- orthorhombic Si4TaW(010) surface (No. 65), 8.0 Å film: PBEsol electronic density of states near the Fermi level (within about 0.2 eV) 0.391 states/eV per atom
- hexagonal titanium monosulfide(11-20) surface (No. 187), 8.1 Å film: PBE electronic density of states near the Fermi level (within about 0.2 eV) 0.920 states/eV per atom
- Ta2N (P-31m), (10-10) surface, 13.7 Å film: PBEsol electronic density of states near the Fermi level (within about 0.2 eV) 0.567 states/eV per atom
- YSi2 (P6/mmm), (11-20) surface, 8.1 Å film: PBE (remark: doubtful) electronic density of states near the Fermi level (within about 0.2 eV) 0.291 states/eV per atom
- ε-dititanium nitride (No. 136): LDA electronic density of states near the Fermi level (within about 0.2 eV) 0.475 states/eV per atom
- vanadium dioxide, (100) thin film, about 9 Å thick, with Se for the outermost O: PBE electronic density of states near the Fermi level (within about 0.2 eV) 0.461 states/eV per atom, degree of spin polarisation around E_F 71.69 %, maximum spin magnetic moment on a single atom 1.143 μB
- nickel(111) surface, 17.8 Å film: PBE electronic density of states near the Fermi level (within about 0.2 eV) 1.663 states/eV per atom, degree of spin polarisation around E_F -79.83 %, maximum spin magnetic moment on a single atom 0.658 μB
- tricobalt tetraselenide, (001) thin film, about 11 Å thick: PBEsol electronic density of states near the Fermi level (within about 0.2 eV) 0.908 states/eV per atom, degree of spin polarisation around E_F 0.47 %